We ran r²SCAN on Br substituting for Te (site 10 of 10) in Ge₂Bi₂Te₅ [P1] (site fraction 1/20) (remark: doubtful: it includes the strain energy of another functional's geometry) and found that its substitutional energy is -0.49 eV.
When P substituting for C (next to 3 Nb and 3 Zr) in ZrNb3Al2C2 [P3m1] (1 in 8) is calculated with r²SCAN+D3(BJ), the substitutional energy is 1.27 eV.
We ran GGA-PBEsol on Ga substituting for Si (site 3 of 4) in SnSi₂N₄ [Pm] (site fraction 1/8) and found that its substitutional energy is 3.73 eV.
When Zn substituting for Ga in La₆AuGa [C2/m] (site fraction 1/4) is calculated with r²SCAN+rVV10+SOC (remark: doubtful: it includes the strain energy of another functional's geometry), the substitutional energy is 0.77 eV.
When Pt substituting for Ni in Ru₂NiB₂ [P4/mbm] (site fraction 1/8) is calculated with r²SCAN+rVV10, the substitutional energy is 0.96 eV.
We ran r²SCAN on P substituting for Sb (site 3 of 4) in In₃Al₂AsSb₄ [C2] (site fraction 1/12) and found that its substitutional energy is -0.46 eV.
We ran SG4 on Pb substituting for La in La₂CuO₄ [Cmce] (site fraction 1/8) (remark: doubtful: it includes the strain energy of another functional's geometry) and found that its substitutional energy is 6.01 eV.
We ran MACE-MPA-0 (machine-learned potential) on Ta substituting for Sc in Y₂ScAg [P4/mmm] (site fraction 1/8) and found that its substitutional energy is 0.74 eV.